Task: estimate the r²SCAN result for Ba2MnB2O6 (C2/m) (spins ferromagnetic).
Answer: volume 12.9 Å³ per atom

Task: estimate the mBEEF result for NbMoAl6 (P4/mmm).
Answer: density of states within about 0.2 eV of the Fermi level 0.432 states/eV per atom

Q: What does HISS give for C10H8As3O6Nb (C2, No. 5)?
A: The calculated smallest direct gap is 2.777 eV and the hole mass (harmonic mean over directions) is 2.541 m_e.

Q: What does GGA-PBEsol give for LaPtGe2 (Cmcm, No. 63)?
A: The volume is 20.6 Å³ per atom.